At the DFT (r2SCAN) level, Li_i diffusion in Nb (Im-3m) (remark: this method missed its lab check) shows an energy of the highest transition state relative to the substitutional impurity of 1.95 eV.
According to RPBE on r2SCAN geometries, Fe_i diffusion in Zr (P6_3/mmc) (remark: the same calculation in r2SCAN missed its lab check) has an energy of the highest transition state relative to the substitutional impurity of 0.43 eV.